When an O atom (bonded to 2 Ga and 1 Zn; 3.86 Å from the defect) at an O vacancy holding two H (charge +2; as one H on metal and a hydroxyl; the missing O was bonded to 2 Ga and 1 Zn; nearest metals Ga at 1.8 Å, Zn at 2.0 Å, Ga at 2.7 Å, Zn at 3.1 Å and Zn at 3.6 Å) in low-density amorphous structure of InGaZnO4 at 5.24 grams per cubic centimetre is calculated with r²SCAN (remark: not checked against measurements; a learned potential made the glass; without the cell's charged background, about 0.2 eV higher per unit of positive charge; with the core hole its sign may differ), the initial-state O 1s core-level shift (CLS) from the mean O binding energy in the defect-free film is 0.54 eV and the initial-state chemical shift of the O 1s XPS binding energy from the same atom's defect-free value is 0.21 eV.
When an O atom (bonded to 3 In and 1 Zn; 2.98 Å from the defect) at an O vacancy holding two H (charge 0; as two H on metals; the missing O was bonded to 3 In and 1 Zn; nearest metals In at 2.0 Å, In at 2.5 Å, Zn at 2.5 Å, In at 2.7 Å and In at 2.8 Å) in amorphous 5:1:3 indium-gallium-zinc oxide is calculated with r²SCAN (remark: not checked against measurements; a learned potential made the glass; includes a lasting rearrangement of the glass; with the core hole its sign may differ), the initial-state O 1s core-level shift (CLS) from the mean O binding energy in the defect-free film is -0.02 eV and the initial-state chemical shift of the O 1s XPS binding energy from the same atom's defect-free value is 0.10 eV.